Ca2PdAl3 (R-3m), neutral calcium vacancy, supercell size: 24 atoms / r²SCAN / N(E) within ~0.4 eV of EF: 0.440 states/eV per atom
ZrAg3S4 (P-43m), neutral silver-on-zirconium antisite defect, supercell size: 32 atoms / MVS (remark: doubtful: the average over energy may be far from the value at the Fermi level itself, and can even change the other way) / N(E) within ~0.4 eV of EF: 0.694 states/eV per atom